DFT results

DFT-LDA gives AgCu2Sn in P4/mmm an E_f of 0.09 eV/atom.
GGA-PBEsol gives CdMg3Te4 in P-4m2 an E_f of -0.71 eV/atom.
RPBE predicts that SnHfSr2O6 in P4/mmm (started as P4/mmm) (remark: doubtful: it includes the strain energy of another functional's geometry) has an E_f of -2.53 eV/atom.
PET-MAD-S 1.6 (machine-learned potential) predicts that BiSb in F-43m has an E_f of 0.35 eV/atom.